Calculated properties

solid Cd2(S2CNEt2)4, crystalline molecular solid, P21/c symmetry, primitive-cell Z = 2 | rev-vdW-DF2 | mean Cd-S bond length: 2.652 Å | shortest intermolecular S-H contact: 2.71 Å | shortest intermolecular C-H contact: 2.66 Å | shortest intermolecular S-C contact: 3.60 Å | shortest intermolecular Cd-C contact: 3.87 Å